We ran r2SCAN meta-GGA on neutral hydrogen at an interstitial site (H$_\text{i}$) in SiO$_{2}$ [P1] (24-site supercell) and found that its net spin moment of the cell is 1 μB and its largest spin moment on one atom is 0.380 μB.
We ran PBE+D3(BJ) on Pb substituting for In (site 4 of 4) in In4Se3S [P3m1] (under +1% of biaxial strain in the (0001) plane, 25% Pb) (remark: doubtful) and found that its net spin moment of the cell is 0.179 μB and its largest spin moment on one atom is 0.029 μB.
We ran DFT-LDA on a zinc dopant on an aluminum site (ZnAl) (site 2 of 2) in Al$_{5}$GaN$_{6}$ [P31m] (Zn doping level: 20%) (remark: doubtful) and found that its net spin moment of the cell is 0.137 μB and its largest spin moment on one atom is 0.024 μB.
When an arsenic dopant on a tellurium site (AsTe) (next to 3 Mo) in WMoS$_{3}$Te [P3m1] (As doping level: 16.7%) is calculated with DFT-LDA (remark: doubtful), the net spin moment of the cell is 0.000 μB and the largest spin moment on one atom is 0.000 μB.
When a lead dopant on an indium site (PbIn) in InAlP$_{2}$ [P$\bar{4}$m2] (substitution level 1/8) is calculated with DFT (PBE), the net spin moment of the cell is 0.925 μB and the largest spin moment on one atom is 0.091 μB.
When the neutral molybdenum vacancy (VMo) in WMoO$_{6}$ [P4mm] (32-site supercell) is calculated with DFT (PBE), the net spin moment of the cell is 4 μB and the largest spin moment on one atom is 2.107 μB.
When Zn substituting for Ga (site 2 of 2) in MgGa2GeN4 [I-4] (1 in 10) is calculated with DFT (PBEsol), the net spin moment of the cell is 0.991 μB and the largest spin moment on one atom is 0.113 μB.
When Sb substituting for Se in WMoSe2Te2 [P-6m2] (25% Sb) is calculated with r2SCAN meta-GGA (remark: doubtful: the moment doesn't fit the electron count, so bands are partly filled on this k-mesh), the net spin moment of the cell is 0.819 μB and the largest spin moment on one atom is 0.534 μB.
When the neutral gallium vacancy (VGa) (next to 4 P) in Ga$_{5}$P$_{2}$As$_{2}$Sb [Cm] (30-site supercell) is calculated with DFT (PBEsol) (remark: doubtful: the moment doesn't fit the electron count, so bands are partly filled on this k-mesh), the net spin moment of the cell is 1.251 μB and the largest spin moment on one atom is 0.114 μB.
We ran RPBE on a neutral gallium antisite on the arsenic site (GaAs) in zinc-blende GaAs [F$\bar{4}$3m] (32-site supercell) (remark: doubtful: the moment doesn't fit the electron count, so bands are partly filled on this k-mesh) and found that its net spin moment of the cell is 0.888 μB and its largest spin moment on one atom is 0.127 μB.
We ran DFT-LDA on Al substituting for Si (site 2 of 2) in Ge3Si3N8 [C2] (1 in 6) and found that its net spin moment of the cell is 1 μB and its largest spin moment on one atom is 0.045 μB.
We ran DFT (PBE) on neutral hydrogen at an interstitial site (H$_\text{i}$) in HfZrGeSnO$_{8}$ [I$\bar{4}$] (24-site supercell) and found that its net spin moment of the cell is 1 μB and its largest spin moment on one atom is 0.743 μB.
When a bismuth dopant on a tin site (BiSn) in K$_{2}$SnAs$_{2}$ [C2/c] (substitution level 1/6) is calculated with WC, the net spin moment of the cell is 0.985 μB and the largest spin moment on one atom is 0.069 μB.
We ran PBEsol+U on a neutral sodium antisite on the nickel site (NaNi) in Na$_{2}$NiO$_{2}$ [Immm] (35-site supercell) and found that its net spin moment of the cell is 1 μB and its largest spin moment on one atom is 0.232 μB.
When a neutral Ga vacancy (site 2 of 4) in Ga4Te3Se [P3m1] (32-atom cell) is calculated with DFT-LDA (remark: doubtful), the net spin moment of the cell is 0.331 μB and the largest spin moment on one atom is 0.034 μB.
When the neutral arsenic vacancy (VAs) in CaMg$_{2}$As$_{2}$ [P$\bar{3}$m1] (30-site supercell) is calculated with DFT (PBE) (remark: doubtful), the net spin moment of the cell is 0.334 μB and the largest spin moment on one atom is 0.010 μB.
When an arsenic dopant on a selenium site (AsSe) in a sheet of SnSSe (As doping level: 14.3%) is calculated with DFT (PBEsol) (remark: doubtful), the net spin moment of the cell is 0.377 μB and the largest spin moment on one atom is 0.044 μB.
When a gallium dopant on a germanium site (GaGe) in GeSSe [Cc] (Ga doping level: 25%) is calculated with DFT (PBEsol), the net spin moment of the cell is 0.998 μB and the largest spin moment on one atom is 0.222 μB.
We ran r2SCAN meta-GGA on a neutral Ce vacancy in CeAgZnAs2 [P3m1] (30-atom cell) (remark: doubtful: the moment doesn't fit the electron count, so bands are partly filled on this k-mesh) and found that its net spin moment of the cell is 2.444 μB and its largest spin moment on one atom is 0.829 μB.
When the neutral aluminum vacancy (VAl) (site 2 of 2) in ScGaAl$_{2}$N$_{4}$ [Pm] (32-site supercell) is calculated with r2SCAN meta-GGA, the net spin moment of the cell is 3 μB and the largest spin moment on one atom is 0.585 μB.
We ran DFT (PBE) on an antimony dopant on a tin site (SbSn) in CaB$_{2}$SnO$_{6}$ [R$\bar{3}$] (substitution level 1/4) and found that its net spin moment of the cell is 1 μB and its largest spin moment on one atom is 0.259 μB.
When the neutral zirconium vacancy (VZr) in HfZrSi$_{2}$O$_{8}$ [I$\bar{4}$m2] (48-site supercell) is calculated with DFT (PBEsol), the net spin moment of the cell is 4 μB and the largest spin moment on one atom is 0.242 μB.
When Sc substituting for W (next to 6 Se) in W2Mo2S3Se5 [P3m1] (1 in 6) is calculated with PBE+D3(BJ) (remark: doubtful), the net spin moment of the cell is 0.318 μB and the largest spin moment on one atom is 0.061 μB.
When Ga substituting for Ti in TiO2-II [Pbcn] (25% Ga) is calculated with r2SCAN meta-GGA, the net spin moment of the cell is 1 μB and the largest spin moment on one atom is 0.392 μB.
We ran DFT (PBE) on a neutral Fe-on-Bi antisite in rhombohedral BiFeO3 [R3c] (30-atom cell) and found that its net spin moment of the cell is 4.999 μB and its largest spin moment on one atom is 3.868 μB.
When a nitrogen dopant on an oxygen site (NO) (site 4 of 4) in Bi$_{2}$TiWO$_{8}$ [C2] (N doping level: 6.25%) is calculated with SCAN, the net spin moment of the cell is 1 μB and the largest spin moment on one atom is 0.575 μB.
When a neutral Ag-on-Cr antisite (site 2 of 2) in AgInCr2O8 [I-4] (24-atom cell) is calculated with DFT (PBE) (remark: doubtful), the net spin moment of the cell is 0.976 μB and the largest spin moment on one atom is 0.162 μB.
When a neutral Cl vacancy in Ba2CuO2Cl [R-3m] (24-atom cell) is calculated with DFT (PBEsol), the net spin moment of the cell is 1 μB and the largest spin moment on one atom is 0.012 μB.
When an antimony dopant on a zinc site (SbZn) in CdZnSeTe [R3m] (substitution level 1/7) is calculated with DFT-LDA (remark: doubtful: the moment doesn't fit the electron count, so bands are partly filled on this k-mesh), the net spin moment of the cell is 0.749 μB and the largest spin moment on one atom is 0.424 μB.
We ran DFT (PBEsol) on the neutral arsenic vacancy (VAs) (next to 6 Na and 3 Sr) in NaSrAs [P$\bar{6}$2m] (27-site supercell) (remark: doubtful) and found that its net spin moment of the cell is 0.483 μB and its largest spin moment on one atom is 0.013 μB.
We ran r2SCAN meta-GGA on a neutral Zn vacancy (site 1 of 2) in MnZnO2 [P1] (32-atom cell) and found that its net spin moment of the cell is 1.946 μB and its largest spin moment on one atom is 3.941 μB.
We ran WC on a silver dopant on a strontium site (AgSr) in fluorite-type SrF$_{2}$ (substitution level 1/8) and found that its net spin moment of the cell is 1 μB and its largest spin moment on one atom is 0.571 μB.